Computed values

Q: What does r2SCAN+rVV10 give for NiSnSb2S6 (P-3m1)?
A: The energy of formation is -0.35 eV per atom.

Q: What does DFT-r2SCAN give for Y5B2 (Pmm2, #25)?
A: The energy of formation is -0.22 eV per atom.

Task: estimate the DFT-r2SCAN result for MnRhGe (P63/mmc).
Answer: energy of formation -0.46 eV per atom

Task: estimate the DFT-r2SCAN result for CoMnN (P4/mmm, #123).
Answer: energy of formation -0.25 eV per atom

Q: What does HSEsol give for CsTlMnCl6 (F-43m)?
A: The energy of formation is -1.33 eV per atom.

Q: What does DFT-r2SCAN give for Ti17MnO3 (R3m)?
A: The energy of formation is -0.84 eV per atom.

Q: What does r2SCAN+U give for Bi17W3O33 (P1, #1)?
A: The energy of formation is -1.53 eV per atom.

Q: What does DFT-r2SCAN give for alpha-CuGaO2?
A: The energy of formation is -1.51 eV per atom.